Computed values

SevenNet-0 (machine-learned potential) predicts that MgZnSiAl2 (space group I4mm) (+2% uniaxial strain along [110]) has a volume of 18.0 Å³/atom.
hybrid DFT (HSE06) gives AsP2S6Tl (space group P21, #4) (at the lattice parameters of TlSbP2S6) a computed electronic band gap of 2.99 eV.
DFT (PBEsol) predicts that FeSi2Ti2 (space group P4/mbm, #127) ((100) plane strained biaxially by +1.5%) has a net magnetic moment μ of 0.14 Bohr magnetons per atom.
TASK predicts that Mg6SeTe5 (space group C2/m, #12) (uniaxial ε_[010] = -3.6%, ε_⊥ = 0) has an average electron effective mass of 0.28 m0.
hybrid DFT (HSE06) gives ScFeC2 (space group Amm2) a net magnetic moment μ of 0.44 Bohr magnetons per atom.
DFT (LDA) gives BGa2Hf6 (space group P4/mmm, #123) a DOS within ~0.2 eV of E_F of 0.671 states/eV per atom.
DFT (r2SCAN) predicts that barium metaniobate (space group Pmma, #51) ((001) plane strained biaxially by +1.2%) has a lattice parameter a of 10.63 Å, a b-axis length of 3.970 Å, a c lattice constant of 6.108 Å, a crystal density of 5.399 g cm⁻³, a mean nearest-neighbor separation of 2.057 Å and a shortest Ba–neighbor distance in the first coordination shell of 2.814 Å. Experimentally, unstrained BaNb2O6 (orthorhombic) has a density of 5.44 g/cm³ (298 K).
MS1 predicts that A15 triniobium aluminide (at 3 GPa) has a computed electronic band gap of 0.00 eV. Experimentally, Nb3Al (Pm-3n) at ambient pressure has a band gap of 0 eV (a metal, no gap).
DFT (r2SCAN) predicts that IrRuY (space group Imma, #74) ((001) plane strained biaxially by -3.6%) has a volume of 17.4 Å³/atom.
OFR2 gives CrTiN2 (space group Pm) (on the lattice of CrWN2) a DOS within ~0.4 eV of E_F of 0.337 states/eV per atom and a maximum atom-resolved spin moment of 2.364 μB.
DFT (PBEsol) predicts that Mn2RuAuSb2 (space group P-4m2) (+1% uniaxial strain along [110]) has a mean lateral strain ε_lat of -0.418 %.
GFN1-xTB (tight binding) gives Si2GeSn (space group P2/m) (+0.5% biaxial strain in the (010) plane) a volume of 24.8 Å³/atom.
DFT (PBEsol) gives 6H-carborundum a C33 of 545.4 GPa, a C44 of 159.3 GPa, a Poisson's ratio from the Hill-averaged bulk and shear moduli of 0.172, an empirically predicted hardness H_V of 28.10 GPa, a polycrystalline longitudinal sound velocity of 12.08 km/s and a transverse sound velocity v_t of the polycrystalline aggregate of 7.601 km/s. Measurements on it find a C33 of 549 GPa (6H, single crystal), a C44 of 168 GPa (6H, 300 K, ultrasonic resonance), a Poisson's ratio of 0.17 (6H), a Knoop hardness of 2480 kgf/mm², or 24.32 GPa (6H) and a longitudinal speed of sound of 13260 m/s (6H, 300 K). Measurements on SiC (phase not stated) find a transverse speed of sound of 7.3 km/s.
DFT (LDA) gives ordered Ta2.5Nb2.5Mn (space group Pmm2, #25) (ordering with Pmm2 symmetry, 52% of pairs unlike) a DOS within ~0.4 eV of E_F of 1.037 states/eV per atom.
DFT (PBEsol) predicts that zinc-blende SiGe (space group F-43m) has a harmonic mean of the directional hole effective masses of 0.146 m0.
DFT (LDA) predicts that Cd5OSe4 (space group I-4m2, #119) has a harmonic mean of the directional hole effective masses of 0.109 m0.